Calculated properties

F hopping between interstitial positions in osmium (Os) (P63/mmc) (fastest direction: [001]) was studied in r2SCAN + harmonic transition-state theory (remark: not checked against measurements; most of the impurity would be trapped at vacancies, so a measured diffusivity would be lower; reaching this path from the most stable site may cost more), where its log₁₀ D (D in m²/s) at 100 °C equals -21.2, its log₁₀ D (D in m²/s) at 400 °C equals -14.5, its log₁₀ D (D in m²/s) at 800 °C equals -11.3, its apparent activation energy of the diffusion coefficient at 400 °C equals 1.12 eV and its base-10 logarithm of the Arrhenius prefactor for diffusion in m²/s at 400 °C equals -6.0.
Within r2SCAN, an La-decorated O vacancy (2 La for 2 adjacent Hf) near the interface of m-HfO2(001) on a-SiO2 (0.2 Å from interface 1 in m-HfO2) (remark: one site in one model; the defect moves or rebonds away from this site; not checked against measurements) is found to have a passivation reaction energy (negative if exothermic) exchanging atoms with double hcp La and hcp Hf (Fermi level at mid-gap of monoclinic HfO2) of 2.51 eV.
Mn incorporated on the Cd sublattice in cubic cadmium(II) telluride was studied in DD-RSH-CAM, where its Mn–Te nearest-neighbour bond length for charge 0 equals 2.79 Å and its manganese displacement from the lattice site in the 0 charge state equals 0.04 Å.
Within ωB97X-D3(BJ), gaseous Hf(NMe2)3(SMe)⁺ (doublet, cation of: tris(dimethylamido)(methanethiolato)hafnium) is found to have a shortest Hf–N bond length (central atom to ligand) of 1.995 Å, a longest Hf(center)–N(ligand) distance of 2.244 Å, a hafnium–sulfur distance of 2.401 Å, a min ∠N-Hf-N of 100 degrees, a max. bond angle N-Hf-N of 112 degrees and a smallest nitrogen–hafnium–sulfur angle of 105 degrees.
Within r2SCAN, Ti substituting for Ru at the Σ9 (221)[1-10] symmetric tilt grain boundary in CsCl-type RuAl (Γ = 1/0.80 atoms/nm²) (remark: not checked against measurements; the fracture surfaces are metastable) is found to have a Rice-Wang strengthening energy per solute atom (positive = strengthening, negative = embrittling), solute in its most stable site on either fracture surface of -0.25 eV, a change in ideal work of separation per area, solute in its most stable free-surface site on either side of -0.05 J m⁻² and a surface segregation energy from a substitutional site in bulk RuAl, solute at its most stable site on either fracture surface (negative if bound) of -1.19 eV.
Within LAK with a full core hole on r2SCAN geometries, an O atom (neighbours Ga at 1.86 Å (which has 4 O), Ga at 1.95 Å (4 O), Zn at 2.05 Å (4 O), In at 2.26 Å (6 O)) in non-crystalline In–Ga–Zn oxide with [In]:[Ga]:[Zn] = 4:1:1 (defect-free, quenched sample 7, rearranged to a lower-energy structure, broadened by 1 eV, energy axis aligned to the experimental ZnO peak) (remark: such values missed their lab check; a learned potential made the glass) is found to have an O K-edge onset energy (σ = 0.25 Mb) of 532.69 eV, a centroid energy of the O K-edge absorption spectrum between 528 and 548 eV of 538.78 eV, an E_peak (O K-edge XAS, peak 1 of 2) of 534.5 eV and an O K-edge absorption peak energy (2nd of 2 peaks) of 539.2 eV.
The etch step (*N)2SiCl2 + HCl(g) → (*N)SiCl3 + *NH (HCl breaking the Si-N back bond; once the site has reacted with 1 HCl; the site also has a dative bond to *NH2) on Cl/NH-terminated β-Si3N4(0001) (6.0 Cl/nm², 6.0 NH/nm²) (A_cell = 1.50 nm²) was studied in r2SCAN+rVV10 (remark: not checked against measurements; other bonds change too), where its net energy change from non-interacting reactants to product at the preferred site among those tested equals -1.41 eV.
Within HSE06 on r2SCAN geometries, a Zn atom (bonded to 4 O; 2.49 Å from the defect) at interstitial H (charge -1; as a hydroxyl; nearest metals Zn at 2.5 Å, Zn at 2.6 Å, In at 2.7 Å, In at 2.8 Å and In at 3.1 Å) in non-crystalline In–Ga–Zn oxide with [In]:[Ga]:[Zn] = 1:3:6 (remark: such values missed their lab check; a learned potential made the glass; metals trap two of the electrons, and in HSE06 such forms are almost never as stable as charge +1) is found to have a ⁶⁷Zn NMR quadrupolar coupling parameter C_Q of 28.6 MHz.
Within r2SCAN+rVV10, an M-phase (P21/c) HfO2 (010) film with 5 layers of metal ions and vacuum on both sides (before adsorption) (remark: not checked against measurements) is found to have a mean surface M–(μ_2-O) bond distance of 1.98 Å, an avg. Bader charge of surface O (CN = 2) of -1.24 e, a mean surface M–(μ_4-O) bond distance of 2.21 Å and an avg. Bader charge of surface O (CN = 4) of -1.37 e.
Within CCSD(T) with measured sublimation enthalpies, the reaction Ni(CH2CHCH2)Cp(g) + 8 H2O2(g) → Ni(s) + 8 CO2(g) + 13 H2(g) is found to have a change in enthalpy on reaction, ΔH, at 298 K of -23.23 eV.
Within HSE06, Os on Al's site in wurtzite AlN (P63mc) (charge 0, spin 1/2, about Cs symmetry, nucleus: Al with 4 N at 1.86 to 1.89 Å, 3.12 Å from the atom with the most spin, mean of 2 alike) is found to have a ²⁷Al quadrupolar coupling constant of -2.13 MHz, a η_EFG of 0.54, a site spin magnetisation (Voronoi-cell integration) of 0.012 electrons, a spin-up minus spin-down s occupation in the atom's PAW sphere of -0.001 electrons and a d-orbital spin population in the atom's PAW sphere of 0.003 electrons.
An O atom (bonded to 2 In and 1 Ga; 2.75 Å from the defect) at an O vacancy holding one H (charge +1; as H on metal; the missing O was bonded to 1 In, 1 Ga and 1 Zn; nearest metals Ga at 1.7 Å, Zn at 1.8 Å, In at 2.3 Å, Zn at 3.4 Å and In at 3.5 Å) in amorphous In-Ga-Zn oxide (In:Ga:Zn = 5:1:3) was studied in LAK on r2SCAN geometries (remark: such values missed their lab check; a learned potential made the glass), where its C_Q(¹⁷O) equals 4.92 MHz.
Vanadium (V, which isn't a vacancy) on Ti's site in rutile TiO2 (P42/mnm) (charge 0, spin 1/2, about C2v symmetry, nucleus: Ti with 6 O at 1.94 to 1.98 Å, 3.58 Å from the atom with the most spin, mean of 4 alike) was studied in DD-PBE0 on HSE06 geometries (remark: its structure isn't quite that of the measured centre), where its site spin magnetisation (Voronoi-cell integration) equals 0.008 electrons.
Within RPBE//rev-vdW-DF2, the surface reaction AlH(CH3)2Cl* → AlH(CH3)Cl* + CH3* on θ-phase CuAl2(101) (Al/Cu termination) (remark: this method puts whole depositions too far uphill; a bond is so stretched that an adsorbate may be little more than its pieces) is found to have a reaction energy relative to isolated adsorbed species, without coadsorbate interactions of -0.01 eV.
Within harmonic transition-state theory on optB88-vdW//rev-vdW-DF2, the reaction Co(iPr-amd)2* → Co(CH3CH(CH2)NC(CH3)NCH(CH3)CH3)(iPr-amd)* + H* on Co/Si-terminated CoSi(100) precovered with 3.8 I per nm² (1.56 nm² cell, iPr-amd: N,N'-diisopropylacetamidinate) (remark: the same calculation in rev-vdW-DF2 missed its lab check on clean surfaces' barriers; the barrier may be too high, as the path starts above the reactants' lowest state; the search may have missed a lower arrangement of the layer; any barrier to entering the layer is left out; may be too fast, as any rise to the separated fragments isn't counted) is found to have a log10 γ (reaction probability per gas-phase collision with the surface, no blocking by the layer, 300 °C) of 0.0.
Within harmonic transition-state theory on RPBE//rev-vdW-DF2, cyclo[CH2CH2CH2CH2CH]* + * → cyclo[CH2CH2CH2CHCH]* + H* over Pt(111) is found to have a log10 k_f(200 °C) in s⁻¹ of 7.2, a log10 k_f(300 °C) in s⁻¹ of 8.2, a log10 k_f(400 °C) in s⁻¹ of 8.9 and a lg(k_rev/s⁻¹) at 300 °C, site-normalised, unit coverages of 5.5.
V randomly substituted for Rh in elemental rhodium (Rh) (Fm-3m) (defect-to-lattice-site ratio 2.9:100) was studied in PBEsol, where its typical nearest-neighbour V–V separation equals 4.17 Å, its typical interatomic distance from vanadium to the closest rhodium atom equals 2.61 Å and its typical nearest-neighbour Rh–Rh separation equals 2.65 Å.
Within PBEsol on HSE06 geometries, Hg incorporated on the Mg sublattice in magnesium monoxide (MgO) (Fm-3m) (charge +1, spin 1/2, about D4h symmetry) is found to have a N↑ − N↓ summed over all Hg atoms of 0.22 electrons, a N↑ − N↓ summed over all Mg atoms of 0.01 electrons and a N↑ − N↓ summed over all O atoms of 0.77 electrons.
Within rev-vdW-DF2//r2SCAN+rVV10, the reaction Zr(SCH3)* + F* + CH3SH(g) → Zr(SCH3)2* + HF(g) at a top Zr atom (originally bonded to 6 F; already out on the surface, 6.4 Å from its lattice site) on fluorinated (-111)-oriented slab of monoclinic ZrO2 with 18.0 × 10¹⁴ fluorine atoms per cm² (reconstructed surface, 1.33 nm² cell) (remark: not checked against measurements; a state may be metastable; includes a rearrangement of the surface; the surface has many rebuilt forms, and lower ones may exist; the surface is metastable, as it has a lower form) is found to have a reaction energy of the ligand's uptake of 0.04 eV.
Within PBEsol, the band of the bend of OH bonded to Ga and In (the 4th highest in wavenumber of 4 such; 2 modes per cell) at the reacting site after the step O-H* + WF6 → O-WF5* + HF on amorphous InGaZnO4 with 6.9 OH per nm² (1.2 nm² cell) (remark: not checked against measurements; one small patch, and a learned potential made the glass; the product may have lower forms) is found to have an out-of-plane IR intensity per cell of 7.3 km/mol.
a missing O atom with added N near the Al2O3-on-As-terminated-In0.5Ga0.5As(001) interface (1.0 Å into amorphous Al2O3 from interface 1, the upper As-terminated In0.5Ga0.5As(001) face against Al2O3) was studied in HSE06 (remark: one site in one model), where its total spin magnetization in charge state -1 equals 0.00 Bohr magnetons, its distance from the N atom to its nearest bonded neighbor, Al, in the -1 charge state equals 1.839 Å and its partial charge of the nitrogen atom from intrinsic atomic orbitals, charge state -1 equals -1.12 e.
the reaction Al(CH3CH(CH2)CH3)(Me-amd)* → Al(Me-amd)* + CH3CH(CH2)CH3* on Al-terminated Ni2Al3(10-11) (Me-amd: N,N'-dimethylacetamidinate) was studied in harmonic transition-state theory on optB88-vdW//rev-vdW-DF2 (remark: the same calculation in rev-vdW-DF2 missed its lab check on barriers), where its log10 k_f(200 °C) in s⁻¹ equals -4.9, its log10 k_f(300 °C) in s⁻¹ equals -1.7, its log10 k_f(400 °C) in s⁻¹ equals 0.5 and its lg(k_rev/s⁻¹) at 300 °C, site-normalised, unit coverages equals 0.3.
Within r2SCAN, an O atom (bonded to 2 In, 1 Ga and 1 Zn; 3.58 Å from the defect) at interstitial H (charge +1; as a hydroxyl; nearest metals Ga at 2.5 Å, Zn at 2.6 Å, Zn at 2.8 Å, In at 2.9 Å and In at 2.9 Å) in non-crystalline In–Ga–Zn oxide with [In]:[Ga]:[Zn] = 2:3:1 (remark: not checked against measurements; a learned potential made the glass; without the cell's charged background, about 0.2 eV higher per unit of positive charge; with the core hole its sign may differ) is found to have an initial-state O 1s core-level binding energy shift relative to the O average in the defect-free film of 0.49 eV and a ΔE_B(O 1s, initial state) with respect to the same site in the defect-free cell of 0.18 eV.
Within r2SCAN, an O atom (bonded to 3 In and 1 Zn; 3.13 Å from the defect) at an O vacancy holding one H (charge +1; as H on metal; the missing O was bonded to 2 In and 1 Ga; nearest metals Ga at 2.0 Å, In at 2.3 Å, In at 2.7 Å, Zn at 3.7 Å and Ga at 3.8 Å) in non-crystalline In–Ga–Zn oxide with [In]:[Ga]:[Zn] = 10:1:1 (remark: not checked against measurements; a learned potential made the glass; without the cell's charged background, about 0.2 eV higher per unit of positive charge; with the core hole its sign may differ) is found to have an initial-state O 1s core-level binding energy shift relative to the O average in the defect-free film of 0.27 eV and a ΔE_B(O 1s, initial state) with respect to the same site in the defect-free cell of 0.29 eV.
zinc blende GaN with Dy on 4.17% of the cation sites (stress-free, one quasi-random Ga46Dy2N48 cell) was studied in r2SCAN+rVV10, where its cell volume normalized per cation site equals 23.10 Å³.
wurtzite GaN with Be on 8.33% of the cation sites and Hf on 8.33% of the cation sites (stress-free, one quasi-random Ga40Be4Hf4N48 cell, single domain) was studied in r2SCAN (remark: not checked against measurements), where its piezoelectric coefficient e33 equals 0.90 C/m2, its piezoelectric coefficient e31 equals -0.40 C/m2, its piezoelectric coefficient e15 equals -0.24 C/m2 and its effective thin-film piezoelectric coefficient e31,f equals -0.67 C/m2.
Within HISS, interstitial C near the interface of SiO2 on 4H-SiC(1-100) (0.6 Å into the amorphous SiO2 from interface 2, bonded to 1 O + 1 Si at charge +2, bonded to 3 Si at charge -2) (remark: one site in one model; includes a wider rearrangement of the stack; its rebonding leaves an atom further out short of a bond; the defect moves or rebonds away from this site; the same calculation in HSE06 missed its lab check) is found to have a U_eff = E(q+1) + E(q−1) − 2E(q) at q = -1 of 0.75 eV.
H at a subsurface interstitial site of Ir(111) (1.7 × 10¹⁴ H atoms/cm², most stable position in the 2.15–4.3 Å depth range) was studied in RPBE on rescaled rev-vdW-DF2 geometries, where its ΔE_abs for ½ H2(g) → H(abs) (exothermic negative) equals 1.11 eV.
Within HSE06 ΔSCF on r2SCAN+rVV10 geometries, a C atom (bonded to H and 2 C) of intact adsorbed acetylacetone (enol) on clean In2O3(111) (bixbyite, space group Ia-3) (surface coverage 0.56 nm⁻²) (remark: not checked against measurements; at best metastable, as a reacted form is lower) is found to have a C 1s core-level shift with respect to the C bound to H and 2 C atoms in gaseous Hacac of -1.46 eV.
Within r2SCAN, an O atom (bonded to 2 In and 2 Ga; 2.46 Å from the defect) at an O vacancy holding two H (charge +2; as one H on metal and a hydroxyl; the missing O was bonded to 3 In and 1 Ga; nearest metals Ga at 2.0 Å, In at 2.1 Å, In at 2.2 Å, In at 2.4 Å and In at 3.6 Å) in a-InGaO (In:Ga = 3:1) (remark: such values missed their lab check; a learned potential made the glass; the sign means little, as η is near 1) is found to have a C_Q(¹⁷O) of 3.25 MHz and a quadrupolar asymmetry of 0.98.
Ir on Si's site in 4H-SiC (P63mc) (4H polytype, charge -2, spin 3/2, on the hexagonal site of Si, about C3v symmetry, nucleus: C with 4 Si at 1.88 to 1.90 Å, 4.77 Å from the atom with the most spin, mean of 3 alike) was studied in r2SCAN on HSE06 geometries (remark: in a test radical the isotropic part was over 25% off the all-electron value), where its carbon-13 contact hyperfine coupling equals 7.31 MHz and its ¹³C anisotropic hyperfine parameter b (A∥ = a + 2b) equals 0.75 MHz.
An O atom (bonded to 3 Ga at 1.84 to 1.98 Å) in am-Ga2O3 (no defects, quench #6) was studied in HSE06 on r2SCAN geometries (remark: such values missed their lab check; a learned potential made the glass), where its C_Q(¹⁷O) equals 6.66 MHz.